First-principles data

Cs4SnSbF3 [P3m1]; rev-vdW-DF2; computed least direct gap 0.97 eV
cinnabar HgTe; r²SCAN; formation energy -0.17 eV per atom [experiment: HgTe (cubic, F-43m): formation enthalpy = -32.2 kJ/mol (298 K)]
NiPdInSb [P3m1]; r²SCAN; density 8.96 g/cm³; cohesive energy 3.77 eV/atom; states at Fermi level 0.485 per eV per atom
NaVO3 [Pc]; r²SCAN; electronic permittivity by r2SCAN 5.20
LiBH3 [C2/c]; HSE; computed least direct gap 6.24 eV
CsAmCl3 [P4/mbm]; r2SCAN+rVV10; volume 34.0 Å³ per atom
Li2MgGa3 [R-3m]; r2SCAN, for the best-conducting or the mean polarisation (remark: above a zero of ε1 at 1.00 eV that is too damped to count); energy of the lowest plasmon for the best-conducting or the mean polarisation 13.54 eV
Li2AuSn [F-43m]; GGA-PBEsol; resistivity at 300 K of a square wire 8 nm wide 23.4 μΩ cm
Y2Pa2CH3 [P3m1]; r²SCAN; volume 15.8 Å³ per atom
hexagonal CaAl2O4; G₀W₀@r2SCAN; computed band gap by G0W0 to which the spectrum is moved 7.36 eV; computed band gap by G0W0 7.36 eV
ScSeCl [P3m1], temperature: 600, doping: 21; scattering in proportion to the density of states in r2SCAN with spin-orbit coupling; Seebeck coefficient with 10²¹ electrons per cm³ at 600 K, with scattering in proportion to the density of states -187 μV/K; Seebeck coefficient with 10²¹ holes per cm³ at 600 K, with scattering in proportion to the density of states 82 μV/K
Cd2P3Cl [C2/c]; r2SCAN+rVV10; largest Brillouin figure n⁷p²/ρv 1030.4 10⁻⁹ m² s/kg; change of the mean refractive index with pressure 13.28 10⁻³ per GPa; largest stress-optic coefficient 29.9 per TPa; largest acousto-optic figure of merit for longitudinal sound 21.21 10⁻¹⁵ s³/kg
Nb2O5 [P2/m]; r2SCAN with independent particles and HSE06's gap; electronic permittivity by independent particles 5.56; Abbe number 18.8; spread of the onset of absorption between polarisations 0.06 eV; limiting solar efficiency of a film 500 nm thick 0.0 %; absorption coefficient at 589 nm 0.00 per μm
CaCuSiH [P-6m2]; r²SCAN; formation energy -0.28 eV per atom
Sr2PBr [R-3m]; r2SCAN+rVV10; density 3.79 g/cm³; energy above competing phases -57 meV/atom; cohesive energy 4.06 eV/atom
ZnGa2Se4 [C2/m]; HSE06+D3; net magnetic moment 0.00 μB per atom